Simulation summary

When tetragonal Si2 Te1(110) (space group No. 121) is calculated with r²SCAN+rVV10, the specific surface energy is 0.6 J/m2.
We ran r²SCAN on rhombohedral Fe6 Ge4 Zr1 (space group No. 166) and found that its ρ_calc is 7.92 g cm⁻³, its energy above the lowest-energy combination of other phases is 4 meV/atom, its cohesive energy Ec is 4.69 eV/atom and its Fermi-level density of states is 0.35 per eV per atom.